## otherwise H-saturated Ge(001)(2×1), reaction SiH2CH3* + H* → SiH2* + CH4(g) (elimination from an adsorbed fragment; the group's CH3 leaves with the other site's H) at the two atoms of one dimer (Ge-SiH2CH3 and Ge-H), periodic surface cell, 2.56 nm²
HSE06-D3(BJ)//r2SCAN+rVV10 results
remark: not checked against measurements; the path's product lies well above the lowest
reaction energy (to the separated products): 1.58 eV
reaction energy (to the adsorbed products, before desorption): 1.44 eV
desorption energy of the gaseous product: 0.15 eV

## the reaction CH3CH2I* → CH3CHI* + H* on Rh(111) precovered with 1.9 (EtCp) per nm², 1.57 nm² cell
RPBE//rev-vdW-DF2 results
remark: not checked against measurements
reaction energy (each species adsorbed separately): 0.84 eV

## amorphous SiBCN with 8% H (modelled as Si28B24N54C8H10), reaction Si-N + CH3OH → Si-OCH3 + H-N of one molecule with one Si-N bond, lowest found in a search over such bonds
rev-vdW-DF2 on r2SCAN+rVV10 geometries results
remark: the same calculation in r2SCAN+rVV10 missed its lab check on reaction energies; the glass is a bond-switching model; this glass's gap and easiest reactions may be those of defects
reaction energy (from the free gas and the empty glass, negative if favourable): -1.91 eV

## adsorbed CH3NCCH → adsorbed CH2NCCH + adsorbed H on θ-CuAl2(101) with Al/Cu termination
rev-vdW-DF2 results
remark: not checked against measurements
reaction energy (each species adsorbed separately): 0.64 eV

## otherwise hydrogen-covered (11-20) face of 4H-SiC, reaction CH3* + H* → CH2* + H2(g) (elimination from an adsorbed fragment; the group's H leaves with the other site's H) at two bonded surface atoms (Si-CH3 and C-H), slab area 1.07 nm² per cell
rev-vdW-DF2//r2SCAN+rVV10 results
remark: not checked against measurements
reaction energy (to the separated products, at the best site found): 3.13 eV

## CH3C* dissociation into CH3* and C* on the Al-terminated Ni2Al3(10-11) surface
optB88-vdW//rev-vdW-DF2 results
remark: not checked against measurements
reaction energy (each species adsorbed separately): -0.12 eV

## OH-functionalized amorphous SiO2 (4.1 groups/nm²), reaction O-H* + O-Y(MeCp)2* → (O)2Y(MeCp)* + MeCpH (later ligand exchange; following O-H* + Y(MeCp)3 → O-Y(MeCp)2* + MeCpH; the grafted Y is bonded to one O and one OH of the surface), slab area 1.45 nm² per cell
HSE06-D3(BJ)//r2SCAN+rVV10 with a ωB97M-V cluster correction results
remark: not checked against measurements; one patch of a glass that a learned potential made
reaction energy (to the separated products): 1.99 eV
reaction energy (to the adsorbed products, before desorption): 0.07 eV
desorption energy of the gaseous product: 1.92 eV

## bare GaAs(110), reaction Ga(CH3)3(g) → Ga(CH3)2* + CH3* (dissociative adsorption; Ga(CH3)2 goes to the As atom and CH3 to the Al atom) at two bonded surface atoms (bare Al and bare As), periodic surface cell, 1.35 nm²
ωB97M-V//r2SCAN+rVV10 results
remark: not checked against measurements
reaction energy (from the separated reactants to the product): -1.76 eV

## cleavage of hydrogen from surface-bound CH3, with CH2 and H both staying adsorbed, on Mo5Si3(110) terminated by silicon
rev-vdW-DF2 results
remark: not checked against measurements
reaction energy (each species adsorbed separately): -0.02 eV

## reaction (Cp)* → cyclo[CCHCHCHCH]* + H* on Si-terminated PtSi(011) (axes b < a < c) precovered with 15.8 Si per nm², cell cross-section 1.58 nm^2
r2SCAN+rVV10//rev-vdW-DF2 results
remark: not checked against measurements; the surface itself rearranges; the layer rearranges into a higher form than its reference, and a lower one may exist; an adsorbed state may be short-lived; the layer rearranges into a lower form than its reference; the search may have missed a lower arrangement of the layer
reaction energy (each species adsorbed separately): -0.25 eV

## reaction HfCp(NH)Cl* → Hf(NH)Cl* + (Cp)* on Hf/N-terminated HfN(100)
rev-vdW-DF2 results
remark: this method puts whole depositions too far uphill
reaction energy (each species adsorbed separately): 0.47 eV

## glassy As2Se3, reaction As-Se + HF → As-F + H-Se of one molecule with one As-Se bond, single typical site: bond length 2.41 Å, As under attack with 3 Se neighbors, departing Se with 2 As neighbors and a bond angle of 94°
rev-vdW-DF2 on r2SCAN+rVV10 geometries results
remark: the same calculation in r2SCAN+rVV10 missed its lab check on reaction energies; a learned potential made the glass
reaction energy (from the free gas and the empty glass, negative if favourable): 0.41 eV